Computed values

Compound	Space group	Theory	Formation energy [eV/atom]	experiment
orthorhombic CaTiO3	Pnma	HSE06 hybrid DFT	-3.27	formation enthalpy -1658.5 kJ/mol, or -3.4379 eV/atom (298 K)
NiPt2Al3	P-3m1	r2SCAN meta-GGA	-0.90	-
Ag	P-3m1	DFT-LDA	0.10	-
orthorhombic WO3	Pmn21, orthorhombic	r2SCAN meta-GGA	-2.31	WO3 (P21/c): formation enthalpy -201.45 kcal/mol (298 K, yellow form)
orthorhombic AlFe3B4	Pmmm, orthorhombic	r2SCAN meta-GGA	-0.18	-
TiRuOsAl	F-43m	r2SCAN meta-GGA	-0.74	-
hexagonal Al3Cd2Ag4	P63/mmc, hexagonal	r2SCAN meta-GGA	-0.03	-
monoclinic Sn4Bi2SiO13	C2/c, monoclinic	r2SCAN+rVV10	-1.92	-
orthorhombic Ni2FeTe	Amm2, orthorhombic	r2SCAN meta-GGA	-0.08	-
tetragonal Bi3Sr5O	I4/mcm, tetragonal	r2SCAN+rVV10	-1.56	-
rhombohedral Al18Mg5Na2O32F2	R-3m, rhombohedral	r2SCAN meta-GGA	-3.22	-
V3Pt4	Amm2	r2SCAN meta-GGA	-0.53	-
Tb2Pd2Sn	P4/mbm	r2SCAN meta-GGA	-0.99	-
C40 CrSi2	P6222, hexagonal	r2SCAN meta-GGA	-0.25	formation enthalpy -83.7 kJ/mol, or -0.289 eV/atom (298 K, Knudsen effusion mass spectrometry)
Lu2Si4CN6	P21/c	r2SCAN meta-GGA	-1.39	-
ReIr3	P63/mmc	r2SCAN meta-GGA	-0.14	-
Fe3SnGe2	P6/mmm	DFT (PBEsol)	-0.14	-
KLi3In4Te8	P-4	r2SCAN+rVV10	-0.71	-
Ba4Sn2RuO10	I4/mmm	r2SCAN meta-GGA	-2.38	-
monoclinic Y2Ca3Te6	C2/m, monoclinic	r2SCAN+rVV10	-1.80	-
orthorhombic Be15Cu2Ir	Imm2, orthorhombic	r2SCAN meta-GGA	-0.21	-
tetragonal YSi2	P42/mmc, tetragonal	r2SCAN meta-GGA	-0.55	-
CdSi20As2	P-3m1	r2SCAN meta-GGA	0.02	-
TiVGaC	P63mc	r2SCAN meta-GGA	-0.72	-
orthorhombic TaTi3N2	Cmcm, orthorhombic	r2SCAN meta-GGA	-1.33	-
orthorhombic Pd3NbTe	Pmmn, orthorhombic	r2SCAN meta-GGA	-0.40	-
monoclinic SnFe2Se5	P21/c, monoclinic	r2SCAN+rVV10	-0.32	-
trigonal Al2BeC2	P-3m1, trigonal	r2SCAN meta-GGA	-0.20	-
monoclinic TcBi3Ag20OF31	Cm, monoclinic	r2SCAN meta-GGA	-1.52	-
triclinic V12BeCa3O32	P1, triclinic	r2SCAN+U	-2.55	-
tetragonal Zn8Be8Ge15RuN32	P-4, tetragonal	B3LYP	-0.33	-
orthorhombic Ni4Ti3Si4	Immm, orthorhombic	r2SCAN meta-GGA	-0.80	-